Simulation summary

AlBN$_{2}$ (P3m1), +1.5% biaxial (0001) strain at constant perpendicular cell length / PET-OMat-S (machine-learned potential) / ΔE vs. the undeformed cell: 6.384 meV per atom / ⟨σ$_{∥}$⟩ (tension positive): 7.909 GPa
O$_{3}$S (P$\bar{4}$2$_{1}$c), under 2 GPa pressure / HSE06+BSE / lowest direct exciton binding energy: 2.253 eV / optical gap (lowest bright exciton): 5.780 eV / BSE refractive index at 589 nm: 1.703
CdAl4P4Te (R3m) / HSE06 / average volume per atom: 22.7 Å^3/atom
AuClI$_{2}$K$_{4}$ (P$\bar{1}$) / PET-MAD-S 1.6 (machine-learned potential) / K$_{0}$: 13 GPa
Cd$_{5}$O$_{12}$V$_{4}$ (C2/c) / r²SCAN / mean distance between the Cd site and its first-shell neighbors: 2.228 Å
monoclinic BaBiO$_{3}$ (C2/m), [010], [100] shear strain component = +1.8% / r²SCAN / ΔE vs. the undeformed cell: 0.587 meV per atom / shear stress τ: 0.667 GPa
CdI$_{4}$Ti$_{2}$ (C2/m) / SOGGA / average volume per atom: 31.2 Å^3/atom
Cr$_{2}$W$_{5}$ (C2/m) / r²SCAN / ΔE$_{f}$: 0.14 eV per atom
CdK$_{2}$Sb$_{2}$Sr (P$\bar{4}$m2) / LDA / conduction-band effective mass: 0.08 m0
KSbN2 (Fd-3m) / r²SCAN (remark: doubtful: two programs disagree under PBEsol) / average volume per atom: 21.6 Å^3/atom
TiCo2As2 (P-3m1), +1% uniaxial strain along [1-100] / r²SCAN / mean strain normal to the load axis: -0.358 %
Ca2La2Pd2CuAg (Cm), at 1.5 GPa / PBEsol / theoretical bandgap energy: 0.00 eV